Calculated properties

* γ-Pb3V2O8: r2SCAN shifted to the HSE06 gap long-wavelength limit of the optical refractive index n_∞ 2.31, high-frequency relative permittivity 5.35, refractive index n (λ = 589 nm) 2.40, long-wavelength refractive-index anisotropy 0.036, refractive-index anisotropy at 589 nm 0.029, Abbe number V_d 21
* tetragonal Li2BaPu2O7 in I4/mmm: r2SCAN shifted to the HSE06 gap long-wavelength limit of the optical refractive index n_∞ 2.14, high-frequency relative permittivity 4.59, refractive index n (λ = 589 nm) 2.24, long-wavelength refractive-index anisotropy 0.028, refractive-index anisotropy at 589 nm 0.009, direct absorption edge (α = 1 μm⁻¹) 2.77 eV
* InCrSe3 in Pnma: r2SCAN+rVV10 shifted to the HSE06 gap long-wavelength limit of the optical refractive index n_∞ 2.79, high-frequency relative permittivity 7.80, refractive index n (λ = 589 nm) 3.45, long-wavelength refractive-index anisotropy 0.095, refractive-index anisotropy at 589 nm 0.331, direct absorption edge (α = 1 μm⁻¹) 2.06 eV
* V4OF11 in P1: r2SCAN+U shifted to the HSE06 gap long-wavelength limit of the optical refractive index n_∞ 1.75, high-frequency relative permittivity 3.05, refractive index n (λ = 589 nm) 1.84, long-wavelength refractive-index anisotropy 0.269, refractive-index anisotropy at 589 nm 0.358, Abbe number V_d 7.0
* monoclinic Zn2InSbO6 in C2/c: r2SCAN shifted to the HSE06 gap long-wavelength limit of the optical refractive index n_∞ 1.88, high-frequency relative permittivity 3.52, refractive index n (λ = 589 nm) 1.93, long-wavelength refractive-index anisotropy 0.018, refractive-index anisotropy at 589 nm 0.017, Abbe number V_d 20
* triclinic Li3Mn2(HP2O7)(P2O7) in P1: r2SCAN+U shifted to the HSE06 gap long-wavelength limit of the optical refractive index n_∞ 1.60, high-frequency relative permittivity 2.55, refractive index n (λ = 589 nm) 1.61, long-wavelength refractive-index anisotropy 0.035, refractive-index anisotropy at 589 nm 0.037, Abbe number V_d 71
* rhombohedral Sr2TeSe in R3m: r2SCAN+rVV10 shifted to the HSE06 gap long-wavelength limit of the optical refractive index n_∞ 2.28, high-frequency relative permittivity 5.19, refractive index n (λ = 589 nm) 2.43, long-wavelength refractive-index anisotropy 0.076, refractive-index anisotropy at 589 nm 0.096, Abbe number V_d 10
* Na3MnIn3Cl8 in R-3m: r2SCAN+U+rVV10 shifted to the HSE06 gap long-wavelength limit of the optical refractive index n_∞ 1.92, high-frequency relative permittivity 3.68, refractive index n (λ = 589 nm) 2.00, long-wavelength refractive-index anisotropy 0.041, refractive-index anisotropy at 589 nm 0.022, Abbe number V_d 14
* monoclinic C13H11N3O3 in Pc: r2SCAN+rVV10 shifted to the HSE06 gap long-wavelength limit of the optical refractive index n_∞ 2.14, high-frequency relative permittivity 4.56, refractive index n (λ = 589 nm) 3.24, long-wavelength refractive-index anisotropy 0.791, refractive-index anisotropy at 589 nm 2.628, direct absorption edge (α = 1 μm⁻¹) 2.13 eV
* tetragonal LiNiIrF6 in P42nm: r2SCAN+U shifted to the HSE06 gap long-wavelength limit of the optical refractive index n_∞ 1.63, high-frequency relative permittivity 2.67, refractive index n (λ = 589 nm) 1.65, long-wavelength refractive-index anisotropy 0.037, refractive-index anisotropy at 589 nm 0.039, Abbe number V_d 52
* monoclinic C13H16O in Cc: r2SCAN+rVV10 shifted to the HSE06 gap long-wavelength limit of the optical refractive index n_∞ 1.72, high-frequency relative permittivity 2.97, refractive index n (λ = 589 nm) 1.76, long-wavelength refractive-index anisotropy 0.075, refractive-index anisotropy at 589 nm 0.085, Abbe number V_d 32
* ZnBeTe2 in Cm: r2SCAN+rVV10 shifted to the HSE06 gap long-wavelength limit of the optical refractive index n_∞ 2.68, high-frequency relative permittivity 7.16, refractive index n (λ = 589 nm) 2.87, long-wavelength refractive-index anisotropy 0.024, refractive-index anisotropy at 589 nm 0.030, Abbe number V_d 12
* monoclinic BSF in P21/m: r2SCAN+rVV10 shifted to the HSE06 gap long-wavelength limit of the optical refractive index n_∞ 1.90, high-frequency relative permittivity 3.61, refractive index n (λ = 589 nm) 1.94, long-wavelength refractive-index anisotropy 0.276, refractive-index anisotropy at 589 nm 0.309, Abbe number V_d 34
* orthorhombic Cs3ReO5 in Cmcm: r2SCAN shifted to the HSE06 gap long-wavelength limit of the optical refractive index n_∞ 1.88, high-frequency relative permittivity 3.53, refractive index n (λ = 589 nm) 1.93, long-wavelength refractive-index anisotropy 0.160, refractive-index anisotropy at 589 nm 0.194, Abbe number V_d 23
* CdZnGe2As4 in I-4: r2SCAN shifted to the HSE06 gap long-wavelength limit of the optical refractive index n_∞ 3.59, high-frequency relative permittivity 12.9, refractive index n (λ = 589 nm) 4.60, long-wavelength refractive-index anisotropy 0.067, refractive-index anisotropy at 589 nm 0.023, direct absorption edge (α = 1 μm⁻¹) 0.83 eV
* rhombohedral RbPd2O3 in R-3m: r2SCAN shifted to the HSE06 gap long-wavelength limit of the optical refractive index n_∞ 2.27, high-frequency relative permittivity 5.17, refractive index n (λ = 589 nm) 2.56, long-wavelength refractive-index anisotropy 0.447, refractive-index anisotropy at 589 nm 0.686, direct absorption edge (α = 1 μm⁻¹) 2.15 eV